Calculated properties

Compound; Space group; Case; Functional; d(In–P) of the most stretched bond at shear strain γ = 38.5% [Å]; d(In–P) of the most stretched bond at shear strain γ = 42% [Å]; d(In–P) of the most stretched bond at shear strain γ = 45.5% [Å]
indium phosphide; F-43m, cubic; ordered Ga-for-In substitution (1 per 4 In sites), neutral In3GaP4 supercell, space group P-43m, (111)[11-2] shear, all other stress components relaxed; r²SCAN; 2.661; 2.687; 2.731